DFT results

| formula | case | theory | remark | result |
|---|---|---|---|---|
| (0001)-oriented wurtzite Al0.86Sc0.14N between shorted (111)-oriented nickel electrodes | thickness 8 cation planes, ordered alloy with the minority cation in zigzag chains, fcc Ni at the film's in-plane lattice, abrupt-interface single-domain model, at the interface carrying the positive bound charge (P pointing toward it) | r²SCAN+rVV10 | not checked against measurements | height of the first electrode layer above the film's outermost cations 2.31 Å; first-layer buckling of the electrode 0.30 Å; electrode Bader charge (half nearest the interface) -5.37 e/nm²; mean magnetic moment in the electrode's first plane 0.54 μB; average net Bader charge of the outermost N in the film -2.29 e; maximum N–cation rumpling at the film's termination (positive for N outward) -0.55 Å |
| (001)-oriented polar orthorhombic Hf0.5Zr0.5O2 (space group Pca2_1) between short-circuited oxygen-terminated IrO2(100) electrodes | 8 cation planes thick, ordered alloy, rutile IrO2 strained to fit the film, abrupt single-domain model, polarization counted from cubic fluorite, with 1/2 N added for each outermost cation at its top interface, polarized away from the top interface, at the interface that the polarization points toward | r²SCAN+rVV10 | not checked against measurements; an electrode reconstructed; the film reconstructed here | height of the first electrode layer above the film's outermost cations 1.52 Å; first-layer buckling of the electrode 0.51 Å; electrode Bader charge (half nearest the interface) -2.28 e/nm²; average net Bader charge of the outermost O in the film -1.14 e; maximum O–cation rumpling at the film's termination (positive for O outward) 1.24 Å |
| slab of Pca2_1 Hf0.5Zr0.5O2(001) in contact on both sides with the Si face of short-circuited CoSi2(001) electrodes | 8 cation planes thick, ordered alloy, fluorite-type CoSi2 strained to fit the film, abrupt single-domain model, polarization counted from cubic fluorite, with 1/2 O removed and 1/2 N added for each outermost cation at its top interface, polarized toward the top interface, at the interface that the polarization points toward | r²SCAN+rVV10 | not checked against measurements; the electrode is strained by up to 5.1% | height of the first electrode layer above the film's outermost cations 2.36 Å; first-layer buckling of the electrode 0.06 Å; electrode Bader charge (half nearest the interface) 2.65 e/nm²; average net Bader charge of the outermost N in the film -1.84 e; average net Bader charge of the outermost O in the film -1.50 e; maximum N–cation rumpling at the film's termination (positive for N outward) 0.62 Å |